{"compound": "clean (111) surface of copper in comparison with amorphous Al2O3 bearing 7.2 OH per square nanometer", "system": "initial uptake of tetraisopropoxohafnium with no inhibitor, under 10 Pa of precursor", "method": "transition-state theory on rev-vdW-DF2//r²SCAN+rVV10 (no better than guessing on published processes)", "remark": "this method missed its lab check on sticking probabilities; first steps on ideal surfaces, not a film's selectivity; one patch of a glass that a learned potential made; the limits are for a further step that takes 1 s or no time; the slab has a lower form; this approach missed its lab check on selectivity; uptake on Al2O3 may be too high; uptake on Cu(111) may be too high", "lower limit of log_10[R_uptake(Cu(111))/R_uptake(Al2O3)] at 150 °C": -1.2, "lower limit of log_10[R_uptake(Cu(111))/R_uptake(Al2O3)] at 250 °C": -2.4, "lower limit of log_10[R_uptake(Cu(111))/R_uptake(Al2O3)] at 350 °C": -3.1}